Calculated properties

r2SCAN+U predicts that LiMoSiO4 (Cmcm) has a mean Bader effective charge QB of Li of 0.90 e, a mean Bader effective charge QB of Mo of 2.02 e, a mean Bader effective charge QB of Si of 3.31 e and a mean Bader effective charge QB of O of -1.56 e.

r²SCAN predicts that Ti2ZnN (Cmcm) has a worst-axis resistivity scaling figure of merit ρ0 × λ of 30.7 ×10⁻¹⁶ Ω m².

r2SCAN+rVV10 gives C14H32CaN10O16 (P-1) a C 2p orbital occupancy per atom of 2.3, a centre of gravity of the occupied C 2p states with respect to the top of the valence band of -6.35 eV, an O 2p orbital occupancy per atom of 4.9, a centre of gravity of the occupied O 2p states with respect to the top of the valence band of -4.15 eV, a N 2p orbital occupancy per atom of 3.4 and a centre of gravity of the occupied N 2p states with respect to the top of the valence band of -5.28 eV.

r²SCAN gives lanthanum calcium borate (C2) a La 5d orbital occupancy per atom of 1.1, a centre of gravity of the occupied La 5d states with respect to the top of the valence band of -2.70 eV, a La 4f orbital occupancy per atom of 0.2, a centre of gravity of the occupied La 4f states with respect to the top of the valence band of -1.75 eV, a B 2p orbital occupancy per atom of 1.1 and a centre of gravity of the occupied B 2p states with respect to the top of the valence band of -5.16 eV.

r²SCAN gives Au2Zn5 (C2/c) an unscreened Drude plasma energy of 6.90 eV, a smallest principal Drude plasma energy ħω_p of 6.32 eV, an energy of the lowest-lying plasmon of 11.02 eV, a LSPR quality factor −ε′/ε″ (λ = 633 nm) of 1.4, an absorptance averaged over the solar spectrum in the opaque limit of 20 % and a visible light transmission (VLT) through a 10 nm film of 25 %.

r²SCAN gives Y5GeP4 (I4/m) a ΔHf of -1.63 eV per atom.

r²SCAN predicts that MgPd5In2 (I4/mmm) has a mean Bader effective charge QB of Mg of 1.59 e, a mean Bader effective charge QB of Pd of -0.58 e and a mean Bader effective charge QB of In of 0.66 e.

r²SCAN gives Zr2NbIr (P4/mmm) a R(450 nm) of 57 %, a R(550 nm) of 62 %, a R(633 nm) of 63 % and a R(650 nm) of 63 %.